{"compound": "TiCo2Pd", "space_group": "P4mm", "method": "PBE", "cell volume per atom [Å³ per atom]": 13}
{"compound": "Cd4HgS5", "space_group": "I-4m2", "method": "Stillinger-Weber (force field)", "cell volume per atom [Å³ per atom]": 25}